Computed values

* LaAuZnSb2 (P3m1): r2SCAN D_calc 7.684 g cm⁻³, average nearest-neighbor distance 2.787 Å, length of lattice vector a 4.607 Å, unit-cell parameter c 7.581 Å, mean radius of the first coordination shell around the antimony site 2.961 Å
* Ir3Si (I4/mcm), ε_biax = +4.5% in the (001) plane, all other strains zero: r2SCAN average DOS within approximately ±0.2 eV of the Fermi level 0.727 states/eV per atom, energy relative to the unstrained structure 104.9 meV/atom, half-trace of the in-plane stress tensor (compression negative) 23.66 GPa
* PbSn5Te6 (C2/m): r²SCANh theoretical E_gap 0.59 eV
* GaIn4AsSb4 (R3m), +1.5% uniaxial strain parallel to [0001]: r2SCAN average DOS within approximately ±0.2 eV of the Fermi level 0.057 states/eV per atom, energy relative to the unstrained structure 1.769 meV/atom, σ_uniaxial (tensile > 0) 1.175 GPa
* B5AlP5As (P3m1), +3% uniaxial strain along [11-20], other dimensions held: PET-OMat-S (machine-learned potential) energy relative to the unstrained structure 9.395 meV/atom, σ_uniaxial (tensile > 0) 7.350 GPa
* MnHfSb2 (P-3m1): TASK average DOS within approximately ±0.2 eV of the Fermi level 0.291 states/eV per atom, average electron speed at the Fermi level 6.498 10⁵ m/s, degree of spin polarisation around E_F -12.75 %, largest on-site spin moment 4.259 μB
* CH7Ga3O (P-1): r²SCAN+D3(BJ) theoretical E_gap 3.13 eV
* Cd2Mg6S5Te3 (P3m1), -0.5% isotropic strain within the (0001) plane: TASK conduction-band effective mass 0.40 m_0